When Y5ZrZn6 in Immm is calculated with DFT (PBEsol), the DOS near EF (about ±0.4 eV) is 0.882 states/eV per atom. We ran r2SCAN meta-GGA on ScMnSn in Pnma and found that its DOS near EF (about ±0.4 eV) is 0.679 states/eV per atom and its largest single-site spin moment (m_max) is 3.659 Bohr magnetons. We ran HSE06+D3(BJ) on TaTi3Se6Te2 in P-6m2 (on the lattice of TaMo3Se6Te2) and found that its DOS near EF (about ±0.4 eV) is 0.348 states/eV per atom. We ran DFT (PBEsol) on Mn13Co2 in C2/m (at 2.5 GPa) (remark: doubtful) and found that its DOS near EF (about ±0.4 eV) is 1.318 states/eV per atom, its spin polarisation in the vicinity of the Fermi level is 10.59 % and its largest single-site spin moment (m_max) is 1.290 Bohr magnetons. When CrMn3Te8 in R-3m is calculated with rev-vdW-DF2, the DOS near EF (about ±0.4 eV) is 0.571 states/eV per atom, the spin polarisation in the vicinity of the Fermi level is -0.99 % and the largest single-site spin moment (m_max) is 2.966 Bohr magnetons. We ran r2SCAN meta-GGA on Ti4ZnRh in P4/nmm (-0.75% uniaxial strain along [110]) and found that its DOS near EF (about ±0.4 eV) is 0.641 states/eV per atom, its E_strained − E_unstrained is 0.545 meV per atom and its applied uniaxial stress (σ > 0 for tension) is -1.143 GPa. When AgInSe2 in Pmn2_1 is calculated with DFT (PBEsol), the DOS near EF (about ±0.4 eV) is 0.100 states/eV per atom and the energy difference ΔE with respect to the I-42d ordered configuration is 58.54 meV per atom. We ran DFT (PBEsol) on C14 YOs2 in P63/mmc (+1.2% biaxial strain in the (0001) plane) and found that its DOS near EF (about ±0.4 eV) is 0.971 states/eV per atom and its ⟨σ∥⟩ (tension positive) is 2.941 GPa. We ran WC on VTi2Si3C6 in P3m1 (at 4 GPa) and found that its DOS near EF (about ±0.4 eV) is 0.302 states/eV per atom. When ordered TiWS0.5Se3.5 in P3m1 is calculated with DFT-LDA, the DOS near EF (about ±0.4 eV) is 0.304 states/eV per atom. When Sc8ZrP6 in R-3 (at 1.5 GPa) is calculated with r2SCAN meta-GGA, the DOS near EF (about ±0.4 eV) is 0.442 states/eV per atom. When In3AsSb2 in P-3m1 (P3m1 order with 33% unlike pairs) is calculated with MS-PBEl (remark: doubtful: a label or description may not fit the structure that was computed), the DOS near EF (about ±0.4 eV) is 0.526 states/eV per atom. When Sb3Se3O in P6_3/m is calculated with r2SCAN meta-GGA (remark: doubtful), the DOS near EF (about ±0.4 eV) is 0.258 states/eV per atom. We ran v2-sregTM on WNb3S7Te in Pm (-2.4% biaxial strain in the (001) plane) and found that its DOS near EF (about ±0.4 eV) is 0.621 states/eV per atom. We ran r2SCAN meta-GGA on La5YSb6 in C2/m and found that its DOS near EF (about ±0.4 eV) is 0.119 states/eV per atom. When MnFeCo2Pb2 in Pmc2_1 (on the lattice of MnFeCo2Ge2) is calculated with DFT (PBEsol), the DOS near EF (about ±0.4 eV) is 0.914 states/eV per atom, the spin polarisation in the vicinity of the Fermi level is -32.99 % and the largest single-site spin moment (m_max) is 2.437 Bohr magnetons.